HSE06 gives a hafnium substitutional on indium adjacent to the oxygen self-interstitial (Hf_In–O_i) in IGZO (P2/m) (Ga and Zn ordered in rows, charge +2, spin 1/2, on the In site with 6 O at a mean 2.19 Å, about Cs symmetry, nucleus: Ga with 5 O at 1.86 to 2.22 Å, 2.22 Å from the atom with the most spin) (remark: the isotropic part lacks core polarization) a ⁶⁹Ga principal hyperfine coupling constant (smallest in magnitude) of 0.44 MHz, a ⁶⁹Ga principal hyperfine coupling constant (second largest in magnitude) of 0.81 MHz and a largest-magnitude principal value of the ⁶⁹Ga hyperfine tensor of 2.08 MHz.
HSE06 gives Fe on Ga's site next to a vacancy of N in wurtzite GaN (P63mc) (charge +2, spin 2, about Cs symmetry, nucleus: Ga with 4 N at 1.94 to 1.96 Å, 3.09 Å from the atom with the most spin, mean of 2 alike) (remark: the isotropic part lacks core polarization) a ⁶⁹Ga principal hyperfine coupling constant (smallest in magnitude) of 6.34 MHz, a ⁶⁹Ga principal hyperfine coupling constant (second largest in magnitude) of 7.20 MHz and a largest-magnitude principal value of the ⁶⁹Ga hyperfine tensor of 10.1 MHz.